Calculated properties

At the transition-state theory on rev-vdW-DF2//r2SCAN+rVV10 level, Hf(NO3)4 adsorbed on a full inhibitor layer of (dimethylamino)trimethylsilane (bound by SiMe3(NMe2) + H* → SiC3H9* + C2H7N; 2.8 per nm²), less one molecule per cell, on amorphous SiO2 film surface with an areal OH density of 4.1/nm² (1.45 nm² supercell) (remark: not checked against measurements; one patch of a glass that a learned potential made; the slab has a lower form; with estimated vibrations) shows a molecular desorption activation energy from the local Arrhenius slope at 250 °C of 0.74 eV, a log10(k_des/s⁻¹) for molecular desorption at 150 °C of 11.3 and a log10(k_des/s⁻¹) for molecular desorption at 250 °C of 13.0.